{"formula": "rhombohedral PtSnS", "sg": "R3, No. 146", "xc": "vdW-DF3-opt2", "ΔH_f [eV atom⁻¹]": -0.6}